Crystal	Symmetry	Method	Result
Sr<sub>2</sub>PtO<sub>3</sub>	#71	r²SCAN	electron density of states mass 3.4 m_e; effective density of conduction states at 300 K 1.6e+20 per cm³; distance to the next conduction band 2.24 eV; hole mass 1.6 m_e; hole density of states mass 5.1 m_e; effective density of valence states at 300 K 2.9e+20 per cm³
Sc4Pd5Ag	P4/mmm	r²SCAN	elastic constant (C11) 157 GPa; elastic constant (C12) 112 GPa; elastic constant (C13) 115 GPa; elastic constant (C33) 114 GPa; elastic constant (C44) 48.0 GPa; elastic constant (C66) 58.9 GPa
Ca<sub>2</sub>AgBiS<sub>4</sub>	#42	r²SCAN	bulk over shear modulus 1.83; longitudinal sound speed 4.40 km/s; transverse sound speed 2.47 km/s; mean sound speed 2.75 km/s; Debye temperature 288 K; minimum lattice thermal conductivity 0.64 W/(m K)
Li<sub>2</sub>EuGeO<sub>2</sub>S<sub>2</sub>	#5	r²SCAN	distance to the next valence band of its spin 0.00 eV; distance to the valence top of the other spin 2.97 eV
NaLi<sub>2</sub>TlBr<sub>6</sub>	#146	r2SCAN+rVV10	energy above hull 19 meV/atom; cohesive energy 2.83 eV/atom; density 4.53 g/cm³; formation energy with spin-orbit coupling -1.257 eV/atom
VCrMnIr	F-43m	r²SCAN	interband ε2 (0.5 eV) 40; interband ε2 (0.75 eV) 24; interband ε2 (1 eV) 26; interband ε2 (1.25 eV) 25; interband ε2 (1.5 eV) 23; interband ε2 (2 eV) 33
La3Mg2Au3In	Amm2	r²SCAN	interband ε2 (3 eV) 8.1; interband ε2 (5 eV) 6.7
OsOF<sub>3</sub>	#63	HSE	calculated least direct gap 2.54 eV
VSb	#62	r²SCAN	elastic constant (C44) 47.5 GPa; elastic constant (C55) 94.8 GPa; elastic constant (C66) 97.0 GPa
RbMnNpO<sub>6</sub>	#149	r2SCAN shifted to the HSE06 gap	onset of direct absorption at 1 per μm 2.94 eV; calculated onset above band gap 0.05 eV; onset of direct absorption at 10 per μm 3.82 eV; direct absorption at 589 nm 0.00 per μm; efficiency of an ideal solar cell 0.5 μm thick by direct absorption 4.7 %
LaCu(SO<sub>4</sub>)<sub>2</sub>	#164	r²SCAN	electron density of states mass 48 m_e; effective density of conduction states at 300 K 8.3e+21 per cm³; distance to the next conduction band 0.01 eV; hole mass 48 m_e; hole density of states mass 42 m_e; effective density of valence states at 300 K 6.8e+21 per cm³
La<sub>3</sub>Pt<sub>4</sub>Al<sub>4</sub>	#71	r²SCAN	resistivity times mean free path along worst axis 30.2 ×10⁻¹⁶ Ω m²
Sc<sub>6</sub>AsSe<sub>3</sub>S<sub>2</sub>	#12	r²SCAN	plasma frequency 3.41 eV; rms Fermi velocity 4.25 ×10⁵ m/s; resistivity times mean free path 19.6 ×10⁻¹⁶ Ω m²; lowest plasma frequency 2.60 eV; highest plasma frequency 3.83 eV; resistivity times mean free path along best axis 16.2 ×10⁻¹⁶ Ω m²
Zr<sub>2</sub>Ir<sub>3</sub>Sn<sub>2</sub>	#160	r²SCAN	calculated band gap 0.00 eV
ErCuSb<sub>2</sub>	#129	r²SCAN	electrons per atom (filled shells, Er 5d) 2.3; band centre from the Fermi level (filled shells, Er 5d) -3.02 eV; electrons per atom (filled shells, Cu 3d) 9.8; band centre from the Fermi level (filled shells, Cu 3d) -3.27 eV; electrons per atom (filled shells, Sb 5s) 1.6; band centre from the Fermi level (filled shells, Sb 5s) -9.75 eV
BaSrSiSe<sub>4</sub>	#11	r2SCAN+rVV10	electron density of states mass 0.74 m_e; effective density of conduction states at 300 K 1.6e+19 per cm³; distance to the next conduction band 0.25 eV; hole mass 0.74 m_e; hole density of states mass 2.4 m_e; effective density of valence states at 300 K 9.3e+19 per cm³